Simulation summary

rev-vdW-DF2 run on transition state for Si penetration into the Rh(111) surface, 1.8 Si atoms/nm², between its most stable site on the surface and that 2.15 to 4.3 Å deep (remark: the saddle leads to a state with a displaced host atom) finished: vibrational frequency of Si in the fixed host (lower of two modes across the path) = 229 cm⁻¹, vibrational frequency of Si in the fixed host (higher of two modes across the path) = 438 cm⁻¹